| Formula | Symmetry | System | Theory | Remark | Result |
|---|---|---|---|---|---|
| BaSrAuO2I | C2/m, monoclinic | - | DFT-r2SCAN | - | E_form -2.1 eV/atom |
| LaCoP | I41md, tetragonal | (001)-plane biaxial strain: +1.6%, cell clamped out of plane | DFT-r2SCAN | - | density of states N(E) averaged over approximately EF ± 0.2 eV 1.039 states/eV per atom; strain energy 7.637 meV/atom; avg. in-plane stress (+ = tension) 3.865 GPa |
| Ca2In4S5O3 | Cm, monoclinic | - | DFT (LDA) | - | computed electronic band gap 0.9 eV |
| PdCuSi2 | P4/mmm, tetragonal | - | DFT-PBEsol | - | density of states N(E) averaged over approximately EF ± 0.2 eV 0.394 states/eV per atom; orientationally averaged unscreened plasma frequency 8.236 eV; unscreened plasma energy in the basal plane 8.214 eV; ħω_p,c 8.280 eV; product of resistivity and electron mean free path, averaged over directions 6.710 10⁻¹⁶ Ω m²; product of resistivity and electron mean free path in the ab plane 6.689 10⁻¹⁶ Ω m² |
| Rb2PdSeS | C2/m, monoclinic | - | DFT-PBEsol | doubtful | εs 10 |
| Y3Al4Ge2 | P-62m, hexagonal | - | LAK | - | density of states N(E) averaged over approximately EF ± 0.2 eV 0.401 states/eV per atom |
| Mn2Ni3Cu | P4/mmm, tetragonal | in the unit cell of Mn2Pd3Cu | PBEsol+SOC | - | density of states N(E) averaged over approximately EF ± 0.4 eV 0.962 states/eV per atom; maximum site-projected spin moment 3.549 Bohr magnetons; magnitude of the largest atomic orbital magnetic moment 0.015 Bohr magnetons |
| HgZn3Se2Te2 | R3m, rhombohedral | - | MACE-MPA-0 (machine-learned potential) | without LO-TO splitting | top zone-centre optical mode 203 1/cm |
| MgZn4O5 | C2/m | - | DFT-HSE06 | - | E_form -1.7 eV/atom |
| RbCsMgCl4 | I4mm, tetragonal | - | DFT-HSE06 | - | computed minimum direct band gap 6.401 eV |
| MgLuScIn | F-43m, cubic | - | AM05 | without LO-TO splitting | top zone-centre optical mode 244 1/cm |
| In2Al2PAs3 | Cm, monoclinic | - | SCAN+rVV10 | - | volume 25 A^3/atom |
| Ca2Pd3Si | R-3m, rhombohedral | - | DFT-PBEsol | - | E_form -0.8 eV/atom |
| CuAl2-type Ta2Ni | - | -2% biaxial strain parallel to (100) | EAM (force field) | - | lowest optical-branch frequency at the BZ center (negative for an imaginary mode) 74.42 1/cm |
| Ag2GeTeO6 | R3 | - | r²SCAN+D3(BJ)-ATM | - | electron band mass 0.28 m₀ |
| ScInAl2N4 | P2/m, monoclinic | - | DFT-PBEsol | - | volume 10 A^3/atom |